Simulation summary

| compound | symmetry | functional | average bond length from Cu to its 12 closest atoms [Å] | average bond length from Ni to its 12 closest atoms [Å] |
|---|---|---|---|---|
| Ag-Cu-Ni-In compound Ag6CuNiIn4 | Cm | PBEsol | 2.881 | 2.873 |